First-principles data

Within PBEsol, the tungsten adatom on the silicon-terminated (112) face of WSi₂ in the C11b structure (as-cleaved surface cell kept, top atoms shifted to the lowest minimum found) (remark: the same calculation in r2SCAN missed its lab check on pure metals' adatoms; its lowest form is W on Si's site plus Si adatom; a lower path may exist; may depend on the cell's size; this form of the face wouldn't be stable in equilibrium; may not be converged with the cell's size) is found to have an Ea of diffusion ∥ [11-1], formation energy included, stoichiometric crystal at 300 °C of 4.02 eV and an activation energy for diffusion perpendicular to [11-1] (formation + migration), stoichiometric crystal at 300 °C of 3.78 eV.